DFT results

Calculations on CHOH adsorbed on Mo(110) precovered with 5.3 I per nm² (1.12 nm² cell) with rev-vdW-DF2 yield a Bader net charge Q_ads of -0.75 e, a ΔΦ_ads of -0.08 eV and a highest-frequency harmonic mode of the adsorbate of 3445 cm^-1. Calculations on Co at the coincidence interface of Mo(110) with N-terminated wurtzite AlN(000-1) (one solute atom per 0.84 nm², matched at 6:5 surface cells, rotated by 19.5°, AlN strained by 1.4% and -0.6%) with RPBE (remark: the same calculation in r2SCAN missed its lab check; an idealized interface, with no sites tried inside the AlN) yield a Rice-Wang ΔW_sep per solute, solute retained on the cleaved Mo surface (< 0 embrittling) of -0.03 eV. With HSE06 on r2SCAN geometries, we obtain for interstitial hydrogen at the 30° Shockley partial with an zinc core in TeZn in #216 (Burgers vector 1/6⟨112⟩, line along ⟨110⟩, glide plane (111), core structure: glide set, unreconstructed, one defect per 17.3 Å of line) (remark: the same calculation in r2SCAN missed its lab check in Si; includes the potential of a charged line, which depends on the cell) a dislocation binding energy for a Fermi level 0.5 eV above the valence band maximum, positive if attractive of 0.71 eV and a dislocation binding energy for a Fermi level 1.39 eV above the valence band maximum, positive if attractive of 2.00 eV. Calculations on an N atom (in C8H26HfN4; bonded to 2 C and Hf; one of 2 alike) of reacted Hf(NMe2)4 (turned into C8H26HfN4 (with H2 from the slab, on O)) on amorphous Ta2O5 with a surface OH density of 4.7 nm⁻² (coverage 0.79 per nm²) with PBEsol ΔSCF on r2SCAN+rVV10 geometries (remark: its lab check passed, but had no case like this; one small patch, and a learned potential made the glass; the surface is metastable, as it has a lower form; other products may be lower) yield a N 1s core ionization energy (relative to the vacuum level of the surface with no adsorbate, calibrated using one experimental peak) of 402.85 eV. Calculations on H3O⁺-assisted Si–O bond cleavage by HF in the low-k organosilicate cluster model Si(CH3)2(OH)-OSi(OH)3 in aqueous solution (3 further explicit waters, etchant at 1 mol/L, its parts already together, direct path with no adduct) with ωB97M-V/C-PCM//B3LYP-D4 (remark: this method missed its lab check; the change with temperature is unreliable) yield a log₁₀(k_TST/s⁻¹) per bond (80 °C, [preassociated etchant] = 1 M) of -0.8. Calculations on the reaction CH2C(CH2)N* → CH2C(CH)N* + H* on Al/Cu-terminated η2-CuAl(001) (axes b < c < a) with harmonic transition-state theory on rev-vdW-DF2 (remark: this method missed its lab check on barriers) yield a lg(k_fwd/s⁻¹) at 200 °C of -6.6, a lg(k_fwd/s⁻¹) at 300 °C of -3.1 and a lg(k_fwd/s⁻¹) at 400 °C of -0.7. With r2SCAN+rVV10, we obtain for the reaction SiH3CH3(g) → SiH3* + CH3* (dissociative adsorption) at the two atoms of the upper terrace's last dimer (bare Si and bare Si) on otherwise H-covered Si(001)-2×1 with rebonded SB steps (4.73 nm² cell) (remark: not checked against measurements; a bare dimer is flat rather than buckled in some state) an adsorption energy prior to reaction, negative for binding of -0.33 eV and an energy change on going from the separated reactants to the product of -2.28 eV. Calculations on S on Si's site with added H near the interface of pseudomorphic Si0.75Ge0.25 on Si(001) (3.4 Å into the Si from interface 1) with r2SCAN meta-GGA (remark: one site in one model; shallow levels aren't counted) yield a stable defect charge at EF − EV = 0, with EV that of Si0.75Ge0.25 of 1 e and a q (EF at Si0.75Ge0.25 CBM) of 0.00 e.